| Formula | Space group | Functional | Remark | Energy of mixing ΔE_mix (reference states: WSeTe and WSTe, both in space group Pm) [meV/atom] |
|---|---|---|---|---|
| W₄Se₃STe₄ | Cm | SOGGA | doubtful: it includes the strain energy of another functional's geometry | 1.807 |